Simulation summary

Q: What does ωB97X-D3(BJ) give for gaseous ReOF2⁻ (triplet, anion of: difluorooxorhenium) (remark: a ground state's spin is unsure)?
A: The vibrational zero-point energy is 0.158 eV.

Q: What does ωB97X-D3(BJ) give for gaseous ZnPh⁻ (singlet, anion of: phenylzinc)?
A: The vibrational zero-point energy is 2.404 eV.

Task: estimate the ωB97X-D3(BJ) result for gaseous IrI3⁻ (doublet, anion of: iridium triiodide) (remark: a ground state's spin is unsure).
Answer: vibrational zero-point energy 0.047 eV

Task: estimate the ωB97X-D3(BJ) result for gaseous Si(NH2)(OMe)2⁺ (singlet, cation of: amidodimethoxosilicon).
Answer: vibrational zero-point energy 3.097 eV